Ta2Nb2Re3 (space group I4/mmm, No. 139), (105) surface plane / PBEsol / surface energy: 3.46 J/m2
Dy2IrAu (space group Fm-3m), (110) surface / r2SCAN / surface energy: 1.14 J/m2
tetragonal WSi2, (001) surface plane / r2SCAN+rVV10 / surface energy: 2.97 J/m2
Th2Pa2O9 (space group P-3m1, No. 164), (01-12) surface plane / r2SCAN / surface energy: 1.03 J/m2